Simulation summary

Calculations on the reaction Ir(EtCp)(cod)* + H* → Ir(cod)* + EtCpH* on Ir(100) (EtCpH: 1-ethylcyclopentadiene, cod: 1,5-cyclooctadiene) with rev-vdW-DF2 (remark: this method puts whole depositions too far uphill) yield a ΔE_rxn (species adsorbed separately) of -3.25 eV.

With DFT (LDA), we obtain for polar orthorhombic ZrO2 (space group Pca2_1) with 6.25% of the cations replaced by Al and 6.25% by Ta ((001) film at 0% biaxial strain, one quasi-random Zr28Al2Ta2O64 cell, lowest unconstrained path found for polarization reversal in 32 formula units) (remark: not checked against measurements) a ferroelectric switching barrier of 22.3 meV per formula unit.

With transition-state theory on r2SCAN+rVV10, we obtain for the reaction Si-O + NH3 → Si-NH2 + H-O of one molecule with one Si-O bond in a-Y2Si2O7 (at one 1.61 Å bond picked for a low transition state, with the attacked Si bonded to 4 O, and the leaving O to 1 Si and 2 Y at angles of 120° and 130° to the bond) (remark: not checked against measurements; a learned potential made the glass; other bonds change too; includes the molecule's move from another atom, where it may react more easily; rough, as the saddle's unstable mode wasn't resolved; the attacked bond doesn't fully break; a higher saddle may lie on the way; no tunnelling or back reaction) a log₁₀(k_0/s⁻¹) at 25 °C, with the zero-point term absorbed into the prefactor k_0 of 13.4, a log₁₀(k_0/s⁻¹) at 400 °C, with the zero-point term absorbed into the prefactor k_0 of 13.0 and a log₁₀(k_0/s⁻¹) at 900 °C, with the zero-point term absorbed into the prefactor k_0 of 12.9.

Calculations on a C-for-Si substitution next to a vacancy on the O sublattice in alpha-quartz SiO2 in P3_221, trigonal (net spin 1 μB at charge +1 and 0 μB at charge 0, in a metastable form at charge 0) with DFT (r2SCAN) (remark: one charge is never the lowest (negative U); one vibration describes it poorly; from an extrapolated curve; such values missed their lab check) yield a HR factor, q = +1, starting at the q = 0 geometry of 130.

With DFT-PBEsol, we obtain for the band of the symmetric C-H stretch of CH3 bonded to C (one mode per cell) at the reacting site after the step ZnEt2 → ZnEt* + Et* on Ru(0001) with a (2×2) O adlayer at quarter-monolayer coverage in hcp hollows (1.0 nm² cell) (remark: such values missed their lab check in r2SCAN+rVV10; the product may have lower forms) a harmonic frequency of 2927 cm⁻¹.

Calculations on Cd on Hf's site in monoclinic HfO2 in P21/c (charge -1, spin 1/2, about C1 symmetry, nucleus: Hf with 7 O at 2.08 to 2.16 Å, 2.08 Å from the atom with the most spin) with r2SCAN on HSE06 geometries (remark: this charge is never the stable one; the isotropic part lacks core polarization) yield a ¹⁷⁷Hf Fermi contact hyperfine interaction of -21.0 MHz and a ¹⁷⁷Hf anisotropic hyperfine parameter b (A∥ = a + 2b) of 0.53 MHz.

With r2SCAN on HSE06 geometries, we obtain for substitutional Ge next to substitutional Te in diamond cubic Si in Fd-3m, cubic (charge +1, spin 1/2, about C3v symmetry, nucleus: Ge with 3 Si at 2.37 to 2.38 Å and 1 Te at 2.73 Å, part of the defect and with the most spin) (remark: probably depends on the cell's size; sensitive to the k-mesh) a Voronoi spin population of the atom of 0.089 electrons.

Calculations on an O-for-F substitution in CaF2 in Fm-3m, cubic (net spin 1 μB at charge 0 and 0 μB at charge -1) with DFT (r2SCAN) (remark: this method missed its lab check) yield an E(0/−1) - E_VBM of 3.07 eV and an E_CBM - E(0/−1) of 4.96 eV.

With LAK on r2SCAN geometries, we obtain for a Ga atom (bonded to 5 O; 2.51 Å from the defect) at interstitial H (charge +1; as a hydroxyl; nearest metals Ga at 2.4 Å, Ga at 2.5 Å, Ga at 2.5 Å, Ga at 2.6 Å and In at 3.2 Å) in amorphous In-Ga oxide (In:Ga = 1:1) (remark: such values missed their lab check; a learned potential made the glass) a ⁷¹Ga NMR quadrupolar coupling parameter C_Q of -27.5 MHz.

With RPBE//rev-vdW-DF2, we obtain for MoCl4* dissociation to MoCl3* + Cl* on C2H5/Mo(110) with 3.6 C2H5 species/nm² (1.12 nm² cell) (remark: it may split as it lands; further bonds break past the saddle; the top lies below the separated reactants or products) an activation energy from the adsorbed reactant of -0.06 eV.

Calculations on the reaction CoCp(CO)2* → Co(CO)2* + (Cp)* on Si-terminated CoSi2(111) precovered with 16.1 Si per nm² (1.49 nm² cell) with r2SCAN+rVV10//rev-vdW-DF2 (remark: the same calculation in rev-vdW-DF2 missed its lab check on clean surfaces' barriers; DFT didn't follow the whole path; the clean surface's value is doubtful; it binds differently on the clean surface) yield a difference in gas-referenced transition-state energy between the covered and clean surfaces (covered − clean) of 0.15 eV.

Calculations on a Zr-for-La substitution next to the O self-interstitial in hexagonal La2O3 in P-3m1, trigonal (charge 0, spin 1/2, about Cs symmetry, nucleus: O with 1 O at 2.12 Å and 5 La at 2.42 to 2.99 Å, with the most spin) with DD-PBE0 on HSE06 geometries (remark: this charge is never the stable one) yield an isotropic hyperfine parameter a for ¹⁷O of -100 MHz, an anisotropic part b of the ¹⁷O hyperfine interaction (A∥ = a_iso + 2b) of -77.0 MHz, a ¹⁷O quadrupolar coupling constant C_Q of -7.88 MHz and a Voronoi spin population of the atom of 0.496 electrons.